[GGA-PBEsol] c-boron nitride, migration of the Mn interstitial, path: the lowest for long-range travel, charge +2 (remark: a change of spin could lower the barrier; a rival form or path lies close; not checked against measurements): pressure derivative of the migration barrier, dE_m/dP = 1.3 Å3, lowest slope of migration energy vs. tensile biaxial strain in the (001) plane among hop orientations = -75 meV/%, strain derivative of the migration barrier for biaxial strain in the (001) plane (tensile positive), maximum over orientations = 6 meV/%, smallest signed change in migration barrier per unit tensile strain over all orientations, uniaxial stress along [110] = -158 meV/%, maximum strain derivative of the migration barrier over orientations, uniaxial stress along [110] (tensile strain positive) = 164 meV/%
[GGA-PBEsol] Nb [Im-3m], V migration by the vacancy mechanism, path: the lowest for long-range travel, on Nb's site, paired with a vacancy of Nb (remark: an unconfirmed saddle; this method missed its lab check): pressure derivative of the migration barrier, dE_m/dP = 1.3 Å3